First-principles data

| Crystal | Symmetry | System | Theory | Interstitial manganese binding energy [eV] | Volume occupied by a single inserted Mn atom [Å^3] | Change in total magnetization of the cell upon insertion of one Mn atom [Bohr magnetons] |
|---|---|---|---|---|---|---|
| Nb₁₄Ba₄O₂₃ | Cmmm | interstitial Mn | r²SCAN | -2.75 | 12.3 | 3.22 |